Computed values

Ca$_2$Pt$_5$Si$_2$ (P4/mmm)
functional: r2SCAN
minimum platinum–silicon bond distance d$_{min}$: 2.37 Å
minimum calcium–platinum bond distance d$_{min}$: 2.92 Å

β-HfNi$_3$
functional: r2SCAN
smallest nickel–nickel separation d$_{min}$: 2.43 Å
minimum hafnium–nickel bond distance d$_{min}$: 2.62 Å

BiO$_6$Pd$_3$ (Cmmm)
functional: r2SCAN
minimum palladium–oxygen bond distance d$_{min}$: 1.99 Å
minimum bismuth–oxygen bond distance d$_{min}$: 2.38 Å

Cl$_6$CoCsY (C2)
functional: r²SCAN+U+rVV10
minimum cobalt–chlorine bond distance d$_{min}$: 2.46 Å
minimum yttrium–chlorine bond distance d$_{min}$: 2.63 Å
minimum cesium–chlorine bond distance d$_{min}$: 3.42 Å

As$_2$Sr$_4$Te (Fd$\bar{3}$m)
functional: r²SCAN+rVV10
minimum strontium–arsenic bond distance d$_{min}$: 3.10 Å
minimum strontium–tellurium bond distance d$_{min}$: 3.24 Å

AuLaNi$_4$ (P$\bar{6}$m2)
functional: r2SCAN
smallest nickel–nickel separation d$_{min}$: 2.45 Å
minimum nickel–gold bond distance d$_{min}$: 2.56 Å
minimum lanthanum–nickel bond distance d$_{min}$: 2.98 Å

orthorhombic LiCu2BP2O8(OH)2 (P212121)
functional: r²SCAN+U
minimum hydrogen–oxygen bond distance d$_{min}$: 0.98 Å
minimum boron–oxygen bond distance d$_{min}$: 1.46 Å
minimum phosphorus–oxygen bond distance d$_{min}$: 1.53 Å
minimum copper–oxygen bond distance d$_{min}$: 1.91 Å
minimum lithium–oxygen bond distance d$_{min}$: 1.91 Å

Y6Zn2Sn (Immm)
functional: r2SCAN
smallest zinc–zinc separation d$_{min}$: 2.51 Å
minimum yttrium–zinc bond distance d$_{min}$: 2.87 Å
minimum yttrium–tin bond distance d$_{min}$: 3.15 Å